Simulation summary

We ran DFT-r2SCAN on B at the In position in zinc-blende indium arsenide (uncharged) and found that its B displacement from the ideal lattice site is 0.01 angstrom.
We ran DFT-r2SCAN on B at the Ga position in indium gallium zinc oxide (No. 160) (ordered approximant, charge state q = +2, with B off-centering) and found that its B displacement from the ideal lattice site is 0.51 angstrom.
When a B substitutional in diamond-cubic germanium (No. 227) (charge state -1) is calculated with DFT-r2SCAN, the B displacement from the ideal lattice site is 0.01 angstrom.